## clean (110) surface of InP, C atom (in C6H18N3Sn; bonded to 3 H and N; C-N 1.45 Å; one of 4 alike) of reacted Sn(NMe2)4 (split into C6H18N3Sn (on In) and C2H6N (on P)), coverage 0.68 per nm²
HSE06 ΔSCF on r²SCAN+rVV10 geometries results
remark: its lab check passed, but had no case like this; other products may be lower
C 1s BE (vs. E_vac of the adsorbate-free surface, one-point calibration to experiment): 290.24 eV

## cubic copper oxide (Cu2O) in No. 224, O monovacancy next to Zn on the Cu site (V_O–Zn_Cu), charge -1, atom: Cu with 1 O at 1.94 Å, 2 Cu at 2.34 to 2.38 Å and 1 Zn at 2.58 Å, 1.5 Å from the defect
r²SCAN ΔSCF results
remark: such values missed their lab check, which had only other elements; less sure, as charge may have moved towards the hole
ΔBE(Cu 2p) vs. defect-free bulk: -0.59 eV
core-hole screening component of the copper 2p XPS chemical shift vs. the defect-free crystal: -0.18 eV

## hafnium zirconium oxide (HfZrO4) in No. 7, Ti on the Hf site next to Mg on the Hf site (Ti_Hf–Mg_Hf), polar orthorhombic phase, Hf and Zr in alternate (001) planes, charge -2, atom: Mg with 7 O at 2.05 to 2.52 Å, part of the defect
r²SCAN ΔSCF results
remark: such values missed their lab check, which had only other elements; the frozen core may make Mg's shifts 10 to 20% too large
ΔEB(Mg 2p) relative to Mg_Hf (q = -2): 0.10 eV
initial-state contribution to the Mg 2p core-level shift relative to substitutional Mg on the Hf site in charge state -2: 0.11 eV
final-state screening term in ΔEB(Mg 2p) relative to Mg_Hf(q = -2): -0.01 eV

## non-crystalline Ga2O3, O atom (bonded to 3 Ga; 3.09 Å from the defect) (the higher in shift of 2 such) at interstitial H (charge -1; as a hydroxyl; nearest metals Ga at 2.4 Å, Ga at 2.5 Å, Ga at 2.7 Å, Ga at 2.9 Å and Ga at 3.2 Å)
DFT-r2SCAN results
remark: not checked against measurements; a learned potential made the glass; metals trap two of the electrons; includes a lasting rearrangement of the glass; without the cell's charged background, about 0.2 eV higher per unit of positive charge; with the core hole its sign may differ
initial-state oxygen 1s core-electron binding energy minus its mean value in the film without defects: 0.49 eV
O 1s binding energy shift in the initial-state approximation, relative to the same atom without the defect: 0.01 eV

## bare Al(111), band of the umbrella of CH3 bonded to Al (one mode per cell) at the reacting site after the step SiMe3* → SiMe2* + Me* (earlier: SiMe3(NMe2) dissociates at its bond to NMe2), 1.1 nm² cell
DFT-PBEsol results
remark: not checked against measurements; the product may have lower forms
IR intensity per cell from the dynamic dipole normal to the surface: 3.9 km/mol

## amorphous Ga-Zn oxide (Ga:Zn = 5:1), O atom (bonded to 3 Ga; 3.70 Å from the defect) at an O vacancy (charge 0; the missing O was bonded to 3 Ga; nearest metals Ga at 1.2 Å, Ga at 1.7 Å, Ga at 2.6 Å, Ga at 3.1 Å and Ga at 3.1 Å)
LAK on r²SCAN geometries results
remark: such values missed their lab check; a learned potential made the glass; includes a lasting rearrangement of the glass
¹⁷O C_Q: 4.16 MHz

## clean Cu(111), surface Cu atom (bonded to H and 9 Cu; level with the adsorbate-free surface's top heavy atom; one of 3 alike) beside the adsorbed product of the step NMe2* → MeN=CH2* + H* (earlier: NMe2 is adsorbed alone), coverage 1.14 per nm²
r²SCAN+rVV10 results
remark: the product may have lower forms
internuclear distance of the copper-hydrogen bond: 1.74 Å
smallest bond length d(Cu–Cu): 2.50 Å
d_max(Cu–Cu): 2.59 Å

## perovskite (SrTiO3)_8 containing 4 substitutional Ba at Sr positions, one quasi-random cell, (111) film at -2% biaxial strain, space group Cc, pseudocubic axes a ≤ b ≤ c
PBEsol on r²SCAN+rVV10 geometries results
remark: this method missed its lab check; for one orientation of the dopants
optical dielectric constant ε_opt (E ∥ a): 6.32
bb component of the electronic dielectric tensor: 6.32
high-frequency dielectric constant along c: 6.32